Simulation summary

Crystal, Symmetry, System, Theory, Remark, Result
wurtzite aluminum nitride, -, "Ca–Ge defect pair (CaAl–GeAl), charge +1, spin 1/2, about C1 symmetry, nucleus: Al with 4 N at 1.86 to 1.90 Å, 1.9 Å from the atom with the most spin, the higher in isotropic coupling's size of 2 such", HSE06, the isotropic part lacks core polarization, principal ²⁷Al hyperfine value (smallest in size) -25.9 MHz; principal ²⁷Al hyperfine value (middle in size) -28.0 MHz; principal ²⁷Al hyperfine value (largest in size) -28.9 MHz
gas-phase ion-pair formation e⁻ + PCl2(OSiMe3) → PCl2⁻ + OSiMe3⁺ (rearranged) + e⁻, -, -, CCSD(T)//ωB97X-D3(BJ), not checked against measurements, thermochemical threshold energy at 0 K 8.86 eV
fourth transition state in the aqueous cleavage of the Si-N bond of Si(NH2)2F-NHSiH3 (a cluster model of silicon nitride) by HF2⁻ with NH4⁺, -, "3 further explicit waters, etchant at 1 mol/L, its parts already together, associative path; at this point: H transfer", ωB97M-V/SMD//B3LYP-D4, -, Si-N Wiberg bond order (bond to the leaving group) 0.66; intrinsic atomic orbital charge on the leaving N -1.20 e
amorphous SiO2 on amorphous InGaZnO4 (model 2), -, "O atom (bonded to 1 H at 0.97 Å, 2 Zn at 1.97 to 2.00 Å and 1 In at 2.44 Å; bonded to the added H; 1.1 Å into the amorphous InGaZnO4 from the interface) at an O vacancy with added H (charge +3; 0.3 Å into the amorphous InGaZnO4 from the interface) in a stack", HSE06, one small model of the interface; includes a wider rearrangement of the stack; atoms move off their sites; the passivant doesn't stay bonded at the defect, intrinsic-atomic-orbital (IAO) charge of O (ground state) -1.00 e
ZrC, Fm-3m, "Co migration by the vacancy mechanism, on C's site, paired with a vacancy of C", optB86b-vdW on r2SCAN geometries, not checked against measurements; activation energies built on it missed their lab check, migration barrier (in all three dimensions) 2.14 eV; top of the highest hop in which the guest moves (above the lowest guest-vacancy pair) 0.56 eV
gaseous TiCl4(CO), -, name: carbonyltetrachlorotitanium, binary-encounter-Bethe (BEB) theory on G0W0 levels//ωB97X-D3(BJ), not checked against measurements, "electron-impact ionization rate coefficient (Maxwellian electrons, kT = 2 eV) 2.9e-16 m³/s; electron-impact ionization rate coefficient (Maxwellian electrons, kT = 3 eV) 3.1e-15 m³/s; electron-impact ionization rate coefficient (Maxwellian electrons, kT = 5 eV) 2.3e-14 m³/s; electron-impact ionization rate coefficient (Maxwellian electrons, kT = 10 eV) 1.3e-13 m³/s"
cubic zinc telluride, -, "interstitial Pd (Pd_i), in the growth that favours it most, with chemical potentials relative to the elements of -0.44 eV for Pd", r2SCAN+rVV10 with HSE06 band edges, a lower state may be missing; the defect may not keep this charge in a larger cell; not checked against measurements, formation energy with Fermi level at valence band top (charge +3) 2.03 eV; formation energy with Fermi level at valence band top (charge +2) 1.55 eV
hydroxylated hexagonal La2O3(0001) (10.0 OH/nm²), -, "adsorbed product of the step O-H* + SiH3(NiPr2) → O-SiH3* + HNiPr2, coverage 0.83 per nm²", r2SCAN on r2SCAN+rVV10 geometries, "one of several forms of this termination; the surface is metastable, as it has a lower form; the product may have lower forms", shift of the vacuum level by the adsorbate (relative to the adsorbate-free surface) 0.22 eV
non-crystalline Ga-Zn oxide of metal composition Ga:Zn = 5:1, -, "O atom (bonded to 2 Ga and 1 Zn; 3.57 Å from the defect) at an O vacancy (charge +2; the missing O was bonded to 3 Ga; nearest metals Ga at 2.2 Å, Ga at 2.5 Å, Ga at 2.6 Å, Ga at 3.1 Å and Zn at 3.1 Å)", r2SCAN, "not checked against measurements; a learned potential made the glass; without the cell's charged background, about 0.2 eV higher per unit of positive charge; with the core hole its sign may differ", initial-state O 1s binding-energy shift (relative to its element's mean in the defect-free film) -0.26 eV; initial-state O 1s binding-energy shift (relative to the same atom without the defect) 0.01 eV
amorphous oxide with a metal composition of In:Ga:Zn = 10:1:1, -, "In atom (bonded to 5 O; 3.43 Å from the defect) at an O vacancy holding two H (charge 0; as two H on metals; the missing O was bonded to 2 Ga and 1 Zn; nearest metals Ga at 1.6 Å, Ga at 2.1 Å, Zn at 2.1 Å, Ga at 3.2 Å and In at 3.5 Å)", LAK on r2SCAN geometries, "such values missed their lab check, which had only other elements; a learned potential made the glass; includes a lasting rearrangement of the glass", quadrupole coupling C_Q of ¹¹⁵In 315 MHz
the bcc Mo(001) / 6.7 C atoms per nm² / bcc Mo(001) junction, -, "listed from the bottom up, close-packed rows parallel", PBEsol + Landauer transport, the same calculation in r2SCAN missed its lab check on sharp joins of pure metals; an idealized interface, specific resistance 0.906 fΩ m²; mean electron reflection probability 53.6 %; Landauer conductance per area 0.5914 ×10¹⁵ S/m²
aluminum arsenide, "F-43m, cubic", "boron on the aluminum sublattice at the As-core 90° Shockley partial dislocation, Burgers vector 1/6⟨112⟩, line along ⟨110⟩, glide plane (111), core structure: glide set, with the double-period reconstruction, one defect per 16.1 Å of line", r2SCAN, -, "distance from B to its nearest atom (at the core, charge 0) 2.11 Å; Löwdin charge of B (at the core, charge 0) -0.37 e; distance of its best site from the core's centre (charge 0) 4.2 Å; excess Voronoi volume of its best site in the clean core (charge 0) -3.6 %"
Cl_ad on free-standing puckered single-layer GeSe, -, -, r2SCAN+rVV10, not checked against measurements, binding energy of the free neutral atom to the sheet (positive if bound) 2.26 eV
anatase TiO2(001) hydroxylated to 4.7 terminal OH groups/nm², -, "surface Ti atom (bonded to 5 O, and to O of the adsorbate; 1.5 Å below the adsorbate-free surface's top heavy atom) beside intact adsorbed EtCOOH, coverage 0.78 per nm²", r2SCAN+rVV10, the real surface's full reconstruction is left out, shortest bond length Ti-O 1.87 Å; longest bond length Ti-O 2.04 Å; bond length Ti-O (to the adsorbate) 2.01 Å
wurtzite AlN with Be on 4.17% of the cation sites and Ge on 4.17% of the cation sites, -, "stress-free, one quasi-random Al44Be2Ge2N48 cell, lowest unconstrained path found for polarization reversal in 48 formula units", LDA, not checked against measurements, switching barrier 93.4 meV per formula unit
monoclinic arsenic triselenide, -, "interstitial Mn (Mn_i), with the pure elements as reservoirs", HSE06, a lower state may be missing; a hybrid suits this metal reservoir poorly; not checked against measurements, formation energy with Fermi level in mid gap -0.92 eV; most stable charge with Fermi level in mid gap 2 e; formation energy with Fermi level at valence band top (charge +2) -2.96 eV; formation energy with Fermi level at valence band top (charge 0) 0.07 eV; formation energy with Fermi level at valence band top (charge -1) 1.76 eV; formation energy with Fermi level at valence band top (charge -2) 3.48 eV
self-trapped holes (a peroxide at charge +2) in amorphous In-Ga-Zn oxide (In:Ga:Zn = 2:1:2), -, "on atoms within a few Å of an O site at the top of the valence band, originally bonded to Zn at 1.91 Å, Zn at 1.95 Å, In at 2.04 Å, Zn at 2.22 Å", r2SCAN, "a learned potential made the glass; not checked against measurements, and a related check on crystals missed; a single hole may be bound too weakly; one site in one model; the holes would rather be in the valence band", effective correlation energy U -0.05 eV
pre-reaction complex of the gas-phase ligand exchange NiCl2 + AlH(CH3)2 → NiHCl + Al(CH3)2Cl, -, triplet, ωB97M-V//ωB97X-D3(BJ), not checked against measurements, enthalpy at 298 K relative to the separated reactants -115.8 kJ/mol
α-quartz silica, -, "Ge–Cu defect pair (Ge_Si–Cu_i), charge +2, spin 1/2, about C1 symmetry", r2SCAN on HSE06 geometries, -, net spin on all the Cu atoms 0.70 electrons; net spin on all the Ge atoms 0.00 electrons; net spin on all the O atoms 0.30 electrons; net spin on all the Si atoms 0.00 electrons
RhAl, Pm-3m, Pt on Rh's site, r2SCAN, -, Bader charge of Pt -2.43 e; magnetic moment of Pt 0 μB; relaxation volume 2.3 Å³; shortest Pt-Al distance 2.61 Å; shortest Pt-Rh distance 2.97 Å
transition state of the gas-phase protolysis Pt(CH3)3Cp + N2H4 → Pt(NH2NH)(CH3)3 + CpH, -, singlet path, ωB97X-D3(BJ), -, Pt-C distance (breaking bond) 2.48 Å; Pt-C Mayer bond order (breaking bond) 0.54; H-N distance (breaking bond) 1.41 Å; H-N Mayer bond order (breaking bond) 0.29; Pt-N distance (forming bond) 2.12 Å; Pt-N Mayer bond order (forming bond) 0.79
non-crystalline Ga-Zn oxide of metal composition Ga:Zn = 1:5, -, "O atom (bonded to 1 Ga and 3 Zn; 2.59 Å from the defect) at an O vacancy (charge +2; the missing O was bonded to 1 Ga and 2 Zn; nearest metals Zn at 2.0 Å, Zn at 2.7 Å, Ga at 2.7 Å, Zn at 2.8 Å and Zn at 3.0 Å)", r2SCAN, such values missed their lab check; a learned potential made the glass; includes a lasting rearrangement of the glass, quadrupole coupling C_Q of ¹⁷O 3.24 MHz; field-gradient asymmetry η 0.72
gas-phase reaction HfF4 + H2O2 → Hf(OOH)F3 + HF, -, -, collision-limit rate theory on CCSD(T)//ωB97X-D3(BJ), "the same calculation in ωB97M-V missed its lab check on rates; no saddle was found, and the real rate may be far lower", "log10 of an upper bound on the rate constant in cm³ molecule⁻¹ s⁻¹ (100 °C, high-pressure limit) -12.2; log10 of an upper bound on the rate constant in cm³ molecule⁻¹ s⁻¹ (200 °C, high-pressure limit) -11.6; log10 of an upper bound on the rate constant in cm³ molecule⁻¹ s⁻¹ (300 °C, high-pressure limit) -11.2; log10 of an upper bound on the rate constant in cm³ molecule⁻¹ s⁻¹ (400 °C, high-pressure limit) -10.9"
"SiOₓ glass (x = 1.75, simulated as Si40O70)", -, "reaction Si-O + H2 → Si-H + H-O of one molecule with one Si-O bond, at one 1.65 Å bond picked for a low transition state, with the attacked Si bonded to 2 O and 2 Si, and the leaving O to 2 Si at an angle of 146° to the bond", r2SCAN+rVV10, the glass is a bond-switching model, zero-point correction to the energy of the molecule beside the bond before it reacts (relative to the free gas and the empty glass) 0.04 eV; zero-point correction to the transition-state energy (relative to the free gas and the empty glass) 0.10 eV; zero-point correction to the reaction energy (from the free gas and the empty glass) 0.23 eV